InSbSeTe2, sheet; HSE03; calculated band-gap energy 0.93 eV